## Mg₂SeTe (P3m1)
r²SCAN+D3(BJ) results
ΔHf: -1.22 eV atom⁻¹

## V₃WGa₂C₂ (P3m1)
GGA-PBEsol results
mean density of states in a window of roughly ±0.2 eV centred on EF: 0.557 states/eV per atom
isotropic shear modulus μ (Hill approximation): 129.3 GPa
VRH Young's modulus: 319.6 GPa
elastic stiffness c11: 357.4 GPa
elastic stiffness c12: 88.62 GPa
elastic stiffness c13: 149.5 GPa